Simulation summary

Crystal; Space group; System; Theory; Result
Na2S2O7; P-1; (1 0 0) face, O termination above NaO, from the bulk band edges; DFT-r2SCAN; ionization potential 7.5 eV
Ti3CN2; Immm; (0 0 1) face, TiN termination above TiC; DFT-r2SCAN; "outward relaxation of surface Ti atoms relative to the slab center -0.12 Å; outward relaxation of surface N atoms relative to the slab center -0.06 Å"
monoclinic BiScO3; -; (2 0 -1) face, a half-occupied layer of Sc termination above Bi; DFT-r2SCAN; "E_CBM − ESS (lowest unoccupied surface state) 0.22 eV; isotropic part of the surface stress tensor (positive for tension) 0.9 N/m"
SrCr2O4; Pmmn; neutral chromium vacancy defect (Vac_{Cr}), site 4e at 0.25 0.01 0.5, Cr-rich; r²SCAN+U; ΔM_net 4 Bohr magnetons